Simulation summary

| compound | symmetry | method | remark | result | experiment |
|---|---|---|---|---|---|
| WO3 (tungstic oxide) | P21/c | r2SCAN | - | formation energy from the elements -2.31 eV atom⁻¹ | WO3 (yellow, P21/c): formation enthalpy = -200.8 kcal/mol (298 K) |
| ilmenite CdSnO3 | R-3 | PBEsol+D3(BJ) | doubtful: it includes the strain energy of another functional's geometry | formation energy from the elements -1.58 eV atom⁻¹ | - |
| Fr2Ga2As2O | C2/m | HSE06 | - | lowest optical phonon frequency at Γ (imaginary shown as negative) 35.41 cm⁻¹ | - |
| RuCo3Al4 | P4/mmm | HSE06 | without LO-TO splitting | highest-frequency Γ mode without LO–TO splitting 451 cm⁻¹ | - |